Calculated properties

When an O atom (bonded to 2 In and 1 Zn; 3.94 Å from the defect) at an O vacancy (charge +2; the missing O was bonded to 2 In and 2 Zn; nearest metals Zn at 2.2 Å, In at 2.5 Å, In at 2.6 Å, Zn at 2.7 Å and Zn at 3.1 Å) in a-In-Zn-O (cation ratio In:Zn = 1:2) is calculated with LAK on r2SCAN geometries (remark: such values missed their lab check; a learned potential made the glass), the ¹⁷O quadrupole coupling C_Q (eQV_zz/h) is 3.10 MHz.
We ran r²SCAN on an O atom (bonded to 1 Ga and 2 Zn; 3.87 Å from the defect) at an O vacancy holding one H (charge -1; as H on metal; the missing O was bonded to 2 Ga and 1 Zn; nearest metals Ga at 1.4 Å, Ga at 2.0 Å, Zn at 2.0 Å, Ga at 3.3 Å and Ga at 3.5 Å) in a-Ga-Zn-O (cation ratio Ga:Zn = 1:1) (remark: such values missed their lab check; a learned potential made the glass; metals trap two of the electrons; includes a lasting rearrangement of the glass) and found that its ¹⁷O quadrupole coupling C_Q (eQV_zz/h) is 4.65 MHz and its quadrupolar asymmetry parameter ηQ is 0.40.
When an O atom (of a hydroxyl; neighbours In at 2.17 Å (which has 6 O), In at 2.29 Å (5 O), In at 2.38 Å (6 O); H at 0.985 Å; 0.98 Å from the defect) at interstitial H (charge -1; as a hydroxyl; nearest metals In at 2.4 Å, Ga at 2.4 Å, In at 2.6 Å, In at 2.6 Å and In at 3.1 Å) in amorphous In-Ga oxide (In:Ga = 2:1) is calculated with r²SCAN (remark: such values missed their lab check; a learned potential made the glass; metals trap two of the electrons, and in HSE06 such forms are almost never as stable as charge +1; includes a lasting rearrangement of the glass), the ¹⁷O quadrupole coupling C_Q (eQV_zz/h) is -4.35 MHz and the quadrupolar asymmetry parameter ηQ is 0.61.
When an O atom (bonded to 1 In and 2 Ga; 2.76 Å from the defect) at an O vacancy (charge 0; the missing O was bonded to 1 In and 2 Ga; nearest metals Ga at 1.3 Å, In at 1.9 Å, Ga at 2.0 Å, Zn at 3.3 Å and Ga at 3.4 Å) in amorphous In-Ga-Zn oxide (In:Ga:Zn = 1:4:1) is calculated with r²SCAN (remark: such values missed their lab check; a learned potential made the glass), the ¹⁷O quadrupole coupling C_Q (eQV_zz/h) is 5.16 MHz and the quadrupolar asymmetry parameter ηQ is 0.39.
When an O atom (bonded to 3 Ga; 3.81 Å from the defect) at an O vacancy holding one H (charge -1; as H on metal; the missing O was bonded to 2 Ga and 2 Zn; nearest metals Zn at 1.6 Å, Ga at 1.8 Å, Ga at 2.1 Å, Zn at 2.2 Å and Ga at 3.2 Å) in a-Ga-Zn-O (cation ratio Ga:Zn = 5:1) is calculated with LAK on r2SCAN geometries (remark: such values missed their lab check; a learned potential made the glass; metals trap two of the electrons), the ¹⁷O quadrupole coupling C_Q (eQV_zz/h) is 5.30 MHz.
When an O atom (bonded to 3 In and 1 Ga at 1.84 to 2.34 Å) in amorphous In-Ga-Zn-O (In:Ga:Zn = 1:2:1) (defect-free, quenched sample 6) is calculated with LAK on r2SCAN geometries (remark: such values missed their lab check; a learned potential made the glass), the ¹⁷O quadrupole coupling C_Q (eQV_zz/h) is 2.89 MHz.
We ran LAK on r2SCAN geometries on an O atom (neighbours In at 2.16 Å (which has 6 O), In at 2.16 Å (6 O), In at 2.18 Å (6 O), In at 2.19 Å (5 O); 3.65 Å from the defect) at an O vacancy (charge +2; the missing O was bonded to 2 In and 1 Ga; nearest metals Ga at 2.1 Å, In at 2.4 Å, In at 2.4 Å, Zn at 2.9 Å and In at 3.5 Å) in amorphous In-Ga-Zn-O (In:Ga:Zn = 10:1:1) (remark: such values missed their lab check; a learned potential made the glass) and found that its ¹⁷O quadrupole coupling C_Q (eQV_zz/h) is 0.41 MHz and its quadrupolar asymmetry parameter ηQ is 0.29.
When an O atom (bonded to 1 In and 2 Ga; 3.25 Å from the defect) at an O vacancy (charge 0; the missing O was bonded to 3 Ga; nearest metals Ga at 1.5 Å, Ga at 1.8 Å, Ga at 2.4 Å, Ga at 2.9 Å and In at 3.6 Å) in a-In-Ga-O (cation ratio In:Ga = 1:5) is calculated with HSE06 on r2SCAN geometries (remark: such values missed their lab check; a learned potential made the glass), the ¹⁷O quadrupole coupling C_Q (eQV_zz/h) is 5.75 MHz.
We ran r2SCAN with semicore states on an O atom (bonded to 1 In, 2 Ga and 1 Zn at 1.98 to 2.14 Å) in amorphous In-Ga-Zn oxide (In:Ga:Zn = 1:3:2) (defect-free, quenched sample 6) (remark: such values missed their lab check; a learned potential made the glass) and found that its ¹⁷O quadrupole coupling C_Q (eQV_zz/h) is -1.16 MHz.
We ran LAK on r2SCAN geometries on an O atom (bonded to 2 Ga and 1 Zn; 3.86 Å from the defect) at interstitial H (charge -1; as H on metal; nearest metals Zn at 1.6 Å, Zn at 1.7 Å, Ga at 2.7 Å, Zn at 3.0 Å and Ga at 3.5 Å) in amorphous Ga-Zn oxide (Ga:Zn = 1:2) (remark: such values missed their lab check; a learned potential made the glass; usually not the lowest form at this charge; includes a lasting rearrangement of the glass) and found that its ¹⁷O quadrupole coupling C_Q (eQV_zz/h) is 4.06 MHz.
We ran HSE06 on r2SCAN geometries on an O atom (bonded to 1 In, 1 Ga and 1 Zn; 2.56 Å from the defect) at an O vacancy with one H 3.1 Å away (charge -1; as H on metal; the missing O was bonded to 1 In, 2 Ga and 1 Zn; the metals nearest to the vacant site are Zn at 1.6 Å, In at 2.0 Å, Ga at 2.3 Å, In at 3.2 Å and Ga at 3.4 Å) in low-density amorphous InGaZnO4 (5.24 g/cm³) (remark: such values missed their lab check; a learned potential made the glass; it may ionize in a larger cell; metals trap two of the electrons, and in HSE06 such forms are almost never as stable as charge +1; the sign means little, as η is near 1) and found that its ¹⁷O quadrupole coupling C_Q (eQV_zz/h) is -5.28 MHz.
We ran r²SCAN on an O atom (bonded to 2 In and 1 Ga; 3.97 Å from the defect) at interstitial H (charge -1; as H on metal; nearest metals In at 1.9 Å, In at 1.9 Å, In at 2.4 Å, In at 3.1 Å and In at 3.2 Å) in a-In-Ga-O (cation ratio In:Ga = 3:1) (remark: such values missed their lab check; a learned potential made the glass; usually not the lowest form at this charge) and found that its ¹⁷O quadrupole coupling C_Q (eQV_zz/h) is -3.11 MHz and its quadrupolar asymmetry parameter ηQ is 0.88.
We ran LAK on r2SCAN geometries on an O atom (bonded to 1 Ga and 3 Zn; to 1 Ga and 2 Zn without the defect; 3.46 Å from the defect) at interstitial H (charge -1; as a hydroxyl; nearest metals Zn at 2.4 Å, Zn at 2.4 Å, Ga at 2.6 Å, In at 2.7 Å and Ga at 3.0 Å) in amorphous In-Ga-Zn oxide (In:Ga:Zn = 1:3:6) (remark: such values missed their lab check; a learned potential made the glass; metals trap two of the electrons, and in HSE06 such forms are almost never as stable as charge +1; includes a lasting rearrangement of the glass; the sign means little, as η is near 1) and found that its ¹⁷O quadrupole coupling C_Q (eQV_zz/h) is -2.48 MHz.
We ran r²SCAN on an O atom (bonded to 2 In and 2 Zn; 3.28 Å from the defect) at interstitial H (charge -1; as H on metal; nearest metals In at 1.8 Å, In at 2.7 Å, Zn at 2.8 Å, Zn at 2.9 Å and Zn at 3.5 Å) in amorphous In-Ga-Zn-O (In:Ga:Zn = 2:1:1) (remark: such values missed their lab check; a learned potential made the glass; usually not the lowest form at this charge) and found that its ¹⁷O quadrupole coupling C_Q (eQV_zz/h) is 4.29 MHz and its quadrupolar asymmetry parameter ηQ is 0.27.
We ran r2SCAN with semicore states on an O atom (bonded to 2 In and 1 Ga at 1.83 to 2.14 Å) in amorphous In-Ga-Zn-O (In:Ga:Zn = 3:2:1) (defect-free, quenched sample 7) (remark: such values missed their lab check; a learned potential made the glass) and found that its ¹⁷O quadrupole coupling C_Q (eQV_zz/h) is 5.35 MHz.
We ran HSE06 on r2SCAN geometries on an O atom (bonded to 3 In and 1 Zn; 3.43 Å from the defect) at an O vacancy holding one H (charge +1; as H on metal; the missing O was bonded to 3 In; nearest metals In at 2.0 Å, In at 2.0 Å, In at 2.2 Å, Zn at 3.3 Å and In at 3.6 Å) in a-In-Zn-O (cation ratio In:Zn = 5:1) (remark: such values missed their lab check; a learned potential made the glass) and found that its ¹⁷O quadrupole coupling C_Q (eQV_zz/h) is 2.49 MHz.
When an O atom (bonded to 2 In and 2 Zn at 1.94 to 2.15 Å) in amorphous In-Ga-Zn-O (In:Ga:Zn = 5:1:6) (defect-free, quenched sample 6) is calculated with LAK on r2SCAN geometries (remark: such values missed their lab check; a learned potential made the glass), the ¹⁷O quadrupole coupling C_Q (eQV_zz/h) is -3.08 MHz.
We ran LAK on r2SCAN geometries on an O atom (bonded to 2 In, 1 Ga and 1 Zn; 2.89 Å from the defect) at an O vacancy with one H 3.6 Å away (charge -1; as H on metal; the missing O was bonded to 2 In and 2 Zn; the metals nearest to the vacant site are In at 1.8 Å, In at 2.1 Å, Zn at 2.3 Å, Zn at 2.4 Å and In at 3.5 Å) in amorphous In-Ga-Zn-O (In:Ga:Zn = 1:1:4) (remark: such values missed their lab check; a learned potential made the glass; it may ionize in a larger cell; metals trap two of the electrons, and in HSE06 such forms are almost never as stable as charge +1) and found that its ¹⁷O quadrupole coupling C_Q (eQV_zz/h) is -1.74 MHz.
We ran r2SCAN with semicore states on an O atom (bonded to 2 In and 2 Zn at 1.99 to 2.26 Å) in a-In-Zn-O (cation ratio In:Zn = 2:1) (defect-free, quenched sample 3) (remark: such values missed their lab check; a learned potential made the glass) and found that its ¹⁷O quadrupole coupling C_Q (eQV_zz/h) is 1.37 MHz.
When an O atom (bonded to 2 In and 1 Ga; 3.39 Å from the defect) at an O vacancy with one H 5.5 Å away (charge +1; as H on metal; the missing O was bonded to 1 In and 2 Ga; the metals nearest to the vacant site are Ga at 1.8 Å, Ga at 2.1 Å, In at 2.3 Å, Ga at 2.8 Å and Ga at 3.3 Å) in amorphous In-Ga-Zn oxide (In:Ga:Zn = 2:3:1) is calculated with LAK on r2SCAN geometries (remark: such values missed their lab check; a learned potential made the glass), the ¹⁷O quadrupole coupling C_Q (eQV_zz/h) is 4.41 MHz.
When an O atom (bonded to 4 In; 3.00 Å from the defect) at an O vacancy (charge 0; the missing O was bonded to 2 In and 2 Zn; nearest metals In at 1.7 Å, In at 2.0 Å, Zn at 2.1 Å, Zn at 2.5 Å and In at 3.6 Å) in a-In-Zn-O (cation ratio In:Zn = 1:1) is calculated with r²SCAN (remark: such values missed their lab check; a learned potential made the glass), the ¹⁷O quadrupole coupling C_Q (eQV_zz/h) is -1.77 MHz and the quadrupolar asymmetry parameter ηQ is 0.32.
When an O atom (bonded to 4 In at 2.18 to 2.28 Å) in amorphous In2O3 (defect-free, quenched sample 7) is calculated with r2SCAN with semicore states (remark: such values missed their lab check; a learned potential made the glass), the ¹⁷O quadrupole coupling C_Q (eQV_zz/h) is 2.09 MHz.
We ran HSE06 on r2SCAN geometries on an O atom (bonded to 2 Ga and 1 Zn; 3.41 Å from the defect) at an O vacancy (charge 0; the missing O was bonded to 3 Ga; nearest metals Ga at 1.4 Å, Ga at 1.9 Å, Ga at 2.7 Å, Zn at 3.2 Å and Ga at 3.5 Å) in a-Ga-Zn-O (cation ratio Ga:Zn = 2:1) (remark: such values missed their lab check; a learned potential made the glass) and found that its ¹⁷O quadrupole coupling C_Q (eQV_zz/h) is 5.32 MHz.
When an O atom (bonded to 4 Zn; to 5 Zn without the defect; 2.29 Å from the defect) at an O vacancy (charge +2; the missing O was bonded to 4 Zn; nearest metals Zn at 1.8 Å, Zn at 1.9 Å, Zn at 2.0 Å, Zn at 2.1 Å and Zn at 3.0 Å) in a-In-Zn-O (cation ratio In:Zn = 1:3) is calculated with r²SCAN (remark: such values missed their lab check; a learned potential made the glass), the ¹⁷O quadrupole coupling C_Q (eQV_zz/h) is -2.71 MHz and the quadrupolar asymmetry parameter ηQ is 0.71.
When an O atom (bonded to 2 In and 2 Ga; 3.17 Å from the defect) at an O vacancy with one H 3.2 Å away (charge -1; as H on metal; the missing O was bonded to 3 In and 1 Ga; the metals nearest to the vacant site are Ga at 1.7 Å, In at 1.8 Å, In at 2.5 Å, Ga at 3.6 Å and Ga at 3.7 Å) in a-In-Ga-O (cation ratio In:Ga = 1:1) is calculated with LAK on r2SCAN geometries (remark: such values missed their lab check; a learned potential made the glass; metals trap two of the electrons, and in HSE06 such forms are almost never as stable as charge +1), the ¹⁷O quadrupole coupling C_Q (eQV_zz/h) is 2.17 MHz.
When an O atom (bonded to 3 Ga; 2.48 Å from the defect) at interstitial H (charge -1; as H on metal; nearest metals Ga at 1.6 Å, Ga at 2.0 Å, Ga at 2.9 Å, Ga at 3.0 Å and In at 3.1 Å) in a-In-Ga-O (cation ratio In:Ga = 1:2) is calculated with HSE06 on r2SCAN geometries (remark: such values missed their lab check; a learned potential made the glass; usually not the lowest form at this charge), the ¹⁷O quadrupole coupling C_Q (eQV_zz/h) is 6.30 MHz.
When an O atom (bonded to 4 Zn at 1.93 to 2.05 Å) in a-In-Zn-O (cation ratio In:Zn = 1:5) (defect-free, quenched sample 3) is calculated with LAK on r2SCAN geometries (remark: such values missed their lab check; a learned potential made the glass), the ¹⁷O quadrupole coupling C_Q (eQV_zz/h) is -0.93 MHz.
We ran HSE06 on r2SCAN geometries on an O atom (bonded to 2 In and 2 Zn; 3.30 Å from the defect) at interstitial H (charge +1; as a hydroxyl; nearest metals Ga at 2.5 Å, In at 2.7 Å, Zn at 2.7 Å, Zn at 2.7 Å and Zn at 2.9 Å) in amorphous In-Ga-Zn-O (In:Ga:Zn = 1:1:2) (remark: such values missed their lab check; a learned potential made the glass) and found that its ¹⁷O quadrupole coupling C_Q (eQV_zz/h) is -2.50 MHz.
We ran LAK on r2SCAN geometries on an O atom (bonded to 2 In and 1 Ga; 3.15 Å from the defect) at interstitial H (charge -1; as a hydroxyl; nearest metals Zn at 2.4 Å, In at 2.7 Å, In at 2.8 Å, In at 2.8 Å and Ga at 3.4 Å) in amorphous In-Ga-Zn-O (In:Ga:Zn = 4:2:3) (remark: such values missed their lab check; a learned potential made the glass; it may ionize in a larger cell; metals trap two of the electrons, and in HSE06 such forms are almost never as stable as charge +1; includes a lasting rearrangement of the glass) and found that its ¹⁷O quadrupole coupling C_Q (eQV_zz/h) is 4.21 MHz.
We ran r2SCAN with semicore states on an O atom (bonded to 4 Zn at 1.96 to 2.12 Å) in a-Ga-Zn-O (cation ratio Ga:Zn = 1:5) (defect-free, quenched sample 4) (remark: such values missed their lab check; a learned potential made the glass) and found that its ¹⁷O quadrupole coupling C_Q (eQV_zz/h) is 3.49 MHz.
We ran HSE06 on r2SCAN geometries on an O atom (bonded to 2 In and 2 Zn; to 2 In and 1 Zn without the defect; 3.34 Å from the defect) at an O vacancy holding two H (charge +2; as one H on metal and a hydroxyl; the missing O was bonded to 4 In; nearest metals In at 2.2 Å, In at 2.2 Å, In at 2.5 Å, Zn at 3.0 Å and In at 3.1 Å) in amorphous In-Ga-Zn oxide (In:Ga:Zn = 2:1:3) (remark: such values missed their lab check; a learned potential made the glass; includes a lasting rearrangement of the glass) and found that its ¹⁷O quadrupole coupling C_Q (eQV_zz/h) is -3.58 MHz.